| Formula | Symmetry | Functional | Remark | Result |
|---|---|---|---|---|
| AlAgScLi | F$\bar{4}$3m | HSE12s | - | mean atomic volume 17.0 Å³ per atom |
| MgMoTeO$_6$ (magnesium telluromolybdate) | P312 | mBEEF | doubtful | electron band mass 1.83 m_0 |